compound  symmetry  functional  ΔEf [eV per atom]
Ta4Nb2Si3  #140  GGA-PBE  -0.6